DyNiIn in P-62m | r2SCAN meta-GGA | mean interband ε2 from 800 to 2500 nm: 27
tetragonal La2NiCu3As4 in P-4m2 | r2SCAN meta-GGA | mean interband ε2 from 800 to 2500 nm: 23
tetragonal Zr3Ru2Rh in P4/mmm | r2SCAN meta-GGA | mean interband ε2 from 800 to 2500 nm: 37
tetragonal TiV4Ru5 in P4/mmm | r2SCAN meta-GGA | mean interband ε2 from 800 to 2500 nm: 39
cubic CaNiH3 in Pm-3m | r2SCAN meta-GGA | mean interband ε2 from 800 to 2500 nm: 5.4
tetragonal FePtP in P4/nmm | r2SCAN meta-GGA | mean interband ε2 from 800 to 2500 nm: 31
PrTl in Pm-3m | r2SCAN meta-GGA | mean interband ε2 from 800 to 2500 nm: 40
rhombohedral VRh4Zn3 in R-3m | r2SCAN meta-GGA | mean interband ε2 from 800 to 2500 nm: 34
tetragonal Ta4MoAs4 in I4/m | r2SCAN meta-GGA | mean interband ε2 from 800 to 2500 nm: 35
tetragonal Sc2MnNi9 in P4/mmm | r2SCAN meta-GGA | mean interband ε2 from 800 to 2500 nm: 36
tetragonal HfTiRuRh in P4mm | r2SCAN meta-GGA | mean interband ε2 from 800 to 2500 nm: 29
orthorhombic YAuAs2 in Cmce | r2SCAN meta-GGA | mean interband ε2 from 800 to 2500 nm: 17
orthorhombic HfZr3Ir2 in Pmc21 | r2SCAN meta-GGA | mean interband ε2 from 800 to 2500 nm: 30
tetragonal CaZn4Ge3 in P4/mmm | r2SCAN meta-GGA | mean interband ε2 from 800 to 2500 nm: 22
tetragonal CrMn2Fe in P4/mmm | r2SCAN meta-GGA | mean interband ε2 from 800 to 2500 nm: 27
tetragonal Sc3Ru4Ga in P4/mmm | r2SCAN meta-GGA | mean interband ε2 from 800 to 2500 nm: 20